DFT results

| Crystal | System | Method | Remark | Work function [eV] |
|---|---|---|---|---|
| MoSTe | 2D slab, two layers, parallel, Te over Mo | PBE+D3(BJ)-ATM | doubtful | 5.85 |